DFT results

[PBEsol] Cu2PdCo2 (C2/m), 120° spiral spin structure: mean nearest-neighbour (NN) spacing = 2.467 Å
[PBEsol] Al5Co4Mn (P4/mmm), +1.5% [100] uniaxial strain, lateral dimensions fixed: mean nearest-neighbour (NN) spacing = 2.464 Å, minimum first-shell coordination distance d_min of Al = 2.454 Å, longest Al bond length in the first coordination shell = 3.154 Å
[PBEsol] V3Si5C8 (P3m1), keeping the Ta3Si5C8 lattice: mean nearest-neighbour (NN) spacing = 1.949 Å, mean V-site bond distance (CN = 4) = 2.009 Å
[r²SCAN] In4AgNi3 (Im-3m), [001], [110] shear strain component = +2.25%: mean nearest-neighbour (NN) spacing = 2.738 Å, minimum first-shell coordination distance d_min of Ag = 2.738 Å, longest Ag bond length in the first coordination shell = 2.796 Å